We ran BEEF-vdW on N substituting for O (site 2 of 5) in TaTi5O12 in C2/m (1 in 24) and found that its density of electronic states g(E) within roughly 0.4 eV on either side of the Fermi level is 0.424 states/eV per atom.
We ran r²SCAN on AlPt₂Co in #139 and found that its density of electronic states g(E) within roughly 0.4 eV on either side of the Fermi level is 0.308 states/eV per atom, its spin polarisation of the electronic states near the Fermi level is -24.29 % and its maximum spin magnetic moment on a single atom is 2.014 μ_B.
When the point defect Li_Cu (site 1 of 3) in Sn₆Cu₅Co in #148 (1 in every 20 substituted) is calculated with HISS, the density of electronic states g(E) within roughly 0.4 eV on either side of the Fermi level is 0.316 states/eV per atom.
When the point defect Au_Ir in L12 Ir₃Ta in #221 (1 in every 24 substituted) is calculated with r²SCAN, the density of electronic states g(E) within roughly 0.4 eV on either side of the Fermi level is 0.352 states/eV per atom.